First-principles data

r2SCAN gives PtCuNi [F-43m] a magnetic moment per atom of 0.34 Bohr magnetons per atom.
PBEsol gives AuMnP [P-62m] (on the lattice of CuMnP) a magnetic moment per atom of 0.44 Bohr magnetons per atom.
optB88-vdW predicts that CrTiNbN3 [P3m1] (-2% biaxial strain in the (0001) plane) has a magnetic moment per atom of 0.37 Bohr magnetons per atom.
HSE06 predicts that Pb$_{2}$SbVO$_{6}$ [P4/mmm] has a magnetic moment per atom of 0.19 Bohr magnetons per atom.
r2SCAN gives SnReSe$_{4}$ [P2/m] a magnetic moment per atom of 0.23 Bohr magnetons per atom.
LAK gives TiV$_{2}$NbO$_{8}$ [Cmm2] a magnetic moment per atom of 0.25 Bohr magnetons per atom.
PBEsol gives Fe$_{3}$Co$_{2}$Ni [Cmmm] a magnetic moment per atom of 2.07 Bohr magnetons per atom.
PBE predicts that Pt$_{2}$RuIrSi$_{4}$ [Pm] (at 12 GPa) has a magnetic moment per atom of 0.02 Bohr magnetons per atom.